Simulation summary

We ran HSE03 on SnBr2 (space group P-3m1) and found that its computed Eg is 2.43 eV. In the lab, SnBr2 (Pnma) shows a band gap of 3.4 eV.
When Al2RhRu (space group P4/mmm) is calculated with TPSS, the computed Eg is 0.00 eV.
When ScGeSbTe4 (space group P2) is calculated with DFT-LDA, the computed Eg is 0.00 eV.
We ran DFT-LDA on Hf2N2O (space group I4/mmm) and found that its computed Eg is 1.83 eV.
We ran DFT (PBEsol) on Zn3S2Se (space group P3m1) ((0001) in-plane biaxial strain of -1.5%) and found that its computed Eg is 1.48 eV.
We ran DFT (PBE) on Ge2Si3 (space group Imm2) and found that its computed Eg is 0.42 eV.
When calcite-type gallium borate (uniaxially strained by -1.5% along [1-100]) is calculated with HSE06@PBE, the computed Eg is 6.11 eV.
We ran DFT (PBE) on Ti2MgSrO6 (space group I4mm) and found that its computed Eg is 2.53 eV.